Simulation summary

compound, case, functional, remark, initial-state O 1s core-level binding energy shift relative to the O average in the defect-free film [eV], initial-state O 1s core-level binding energy shift relative to the same atom in the defect-free structure [eV]
amorphous InGaZnO4 of low density (5.53 g/cm³), "O atom (bonded to 1 In, 1 Ga and 2 Zn; 2.47 Å from the defect) at an O vacancy holding two H (charge 0; as two H on metals; the missing O was bonded to 4 In; nearest metals In at 2.1 Å, In at 2.3 Å, In at 2.3 Å, In at 2.5 Å and Zn at 3.5 Å)", r²SCAN, not checked against measurements; a learned potential made the glass; the structure isn't a minimum in HSE06; with the core hole its sign may differ, 0.33, -0.07